Computed values

Within HSE06-D3(BJ)//r²SCAN+rVV10 with a CCSD(T) cluster correction, the etch step (*Si)3Si(OH) + HF(g) → (*Si)2SiF(OH) + *SiH (HF breaking the Si-Si back bond) on OH/Si(111) at 1 ML coverage (one OH on every topmost Si) (1.15 nm² cell) (remark: not checked against measurements) is found to have an initial-state adsorption energy Ead (negative for binding) of -0.67 eV and a product energy minus the sum of the isolated reactant energies of -0.68 eV. Vanadium (V, which isn't a vacancy) on Ga's site in beta-Ga2O3 (C2/m) (charge +1, spin 1/2, on the Ga site with 6 O at a mean 2.00 Å, about Cs symmetry, nucleus: V with 6 O at 1.87 to 2.07 Å, part of the defect and with the most spin) was studied in r²SCAN on HSE06 geometries, where its atomic spin population (Voronoi partitioning) equals 0.990 electrons. A Zn atom (bonded to 4 O; 2.02 Å from the defect) at an O vacancy holding one H (charge +1; as H on metal; the missing O was bonded to 2 In and 2 Zn; nearest metals Zn at 2.0 Å, Zn at 2.0 Å, In at 2.2 Å, In at 2.9 Å and Zn at 3.2 Å) in a-InZnO (In:Zn = 1:5) was studied in LAK on r²SCAN geometries (remark: such values missed their lab check; a learned potential made the glass), where its C_Q(⁶⁷Zn) equals 32.4 MHz. Within harmonic transition-state theory on r²SCAN+rVV10//rev-vdW-DF2, the reaction Ir(C2H4)2(acac)* → Ir(C2H4)(acac)* + C2H4* on Ir(211) precovered with 1.6 acac per nm² (1.82 nm² cell, acac: acetylacetonate) (remark: the same calculation in rev-vdW-DF2 missed its lab check on clean surfaces' barriers; the layer has a lower arrangement that the search missed; the barrier may be too high, as the path starts above the reactants' lowest state; the layer rearranges into a higher form than its reference, and a lower one may exist; the search may have missed a lower arrangement of the layer; DFT didn't follow the whole path; may be too fast, as any rise to the separated fragments isn't counted) is found to have a log₁₀ of the forward rate constant kf (s⁻¹) at 200 °C of 5.6, a log₁₀ of the forward rate constant kf (s⁻¹) at 300 °C of 6.8, a log₁₀ of the forward rate constant kf (s⁻¹) at 400 °C of 7.6 and a decadic logarithm of the reactive sticking coefficient at 300 °C in the absence of blocking by the layer of 0.0. Within r²SCAN+rVV10//rev-vdW-DF2, the reaction Ni(CH3C(O)CHC(CH2)O)(acac)* → Ni(acac)* + CH3C(O)CHC(CH2)O* on Al-terminated Ni2Al3(10-11) (acac: acetylacetonate) (remark: this method puts whole depositions too far uphill) is found to have a surface reaction energy ΔE, each adsorbate in its own cell of -1.99 eV. Within r²SCAN-D4//ωB97X-D3(BJ), the gas-phase dissociative electron attachment e⁻ + Co(CO)(NO)(PMe3) → Co(NO)(PMe3)⁻ + CO (remark: not checked against measurements; a structure keeps a stray imaginary mode) is found to have a thermochemical threshold at 0 K of 1.65 eV. the Mo(110)/double-layer graphene coincidence interface containing W (substituting on the most compressed Mo site, one solute atom per 1.12 nm², matched at 16:22 surface cells, rotated by 6.2°, graphene strained by -0.1% and -2.6%) was studied in r²SCAN+rVV10 (remark: not checked against measurements; an idealized interface, with no sites tried inside the graphene), where its impurity segregation energy with respect to the substitutional position in bulk Mo (negative = attractive) equals 0.33 eV. A Ga atom (bonded to 4 O; 3.47 Å from the defect) at an O vacancy (charge 0; the missing O was bonded to 1 In and 2 Ga; nearest metals Ga at 1.4 Å, In at 1.7 Å, Ga at 2.6 Å, Ga at 3.5 Å and Ga at 3.5 Å) in amorphous In-Ga oxide (In:Ga = 1:5) was studied in HSE06 on r²SCAN geometries (remark: such values missed their lab check; a learned potential made the glass; includes a lasting rearrangement of the glass), where its C_Q(⁷¹Ga) equals 12.0 MHz. the H-elimination step cyclo[CCH2CHCHCCH2CHCH]* → cyclo[CCH2CHCHCCHCHCH]* + H* on an Rh(100) slab was studied in harmonic transition-state theory on optB88-vdW//rev-vdW-DF2 (remark: the same calculation in rev-vdW-DF2 missed its lab check on barriers), where its log₁₀ of the forward rate constant kf (s⁻¹) at 200 °C equals 7.8, its log₁₀ of the forward rate constant kf (s⁻¹) at 300 °C equals 8.7, its log₁₀ of the forward rate constant kf (s⁻¹) at 400 °C equals 9.4 and its common logarithm of the rate constant of the back reaction in s⁻¹ per site, at 300 °C and unit coverages equals 6.9. Interstitial In diffusion in AlAs (aluminium arsenide) (path: the lowest for long-range travel, charge +3) was studied in DFT-r2SCAN (remark: a rival form or path lies close; not checked against measurements), where its pressure derivative of the migration barrier, dE_m/dP equals -1.8 Å3, its rate of change of the diffusion barrier with equibiaxial tensile strain in the (001) plane, lowest value over orientations equals 6 meV/%, its rate of change of the diffusion barrier with equibiaxial tensile strain in the (001) plane, highest value over orientations equals 15 meV/%, its lowest (signed) strain coefficient of the migration energy among orientations, under uniaxial tension along [110] equals -28 meV/% and its maximum strain derivative of the migration barrier over orientations, uniaxial stress along [110] (tensile strain positive) equals 43 meV/%. Within DFT-r2SCAN, a Ga atom (bonded to 4 O at 1.81 to 1.90 Å) in amorphous In-Ga-Zn oxide (In:Ga:Zn = 1:2:1) (defect-free, quenched sample 5) (remark: such values missed their lab check; a learned potential made the glass) is found to have a C_Q(⁷¹Ga) of 24.8 MHz and an EFG tensor asymmetry of 0.61. Within r²SCAN + T-matrix and Boltzmann transport, Y on Si's site in 3C-SiC (F-43m) (charge +1, 2 unpaired electrons, no free-carrier scattering, 1e20 defects/cm³, 300 K, relaxation-time approximation) (remark: this method missed its lab check on dopants that give free carriers; the defect's scattering is probably a little low; leaves out scattering by the defect's spin or reorientation; may not be converged in the phonon mesh) is found to have a frequency below which phonons carry 50% of the heat of 2.7 THz and a phonon mean free path Λ corresponding to a normalized cumulative thermal conductivity of 50% of 210 nm.